First-principles data

| Formula | System | Method | Remark | Segregation energy at the preferred site with respect to the substitutional position in bulk Mo (negative = exothermic) [eV] |
|---|---|---|---|---|
| Cl at the Mo Σ3 (111) symmetric tilt GB with [1-10] tilt axis (bcc) | one solute atom per 0.69 nm² | DFT (r2SCAN) | this method missed its lab check | -1.93 |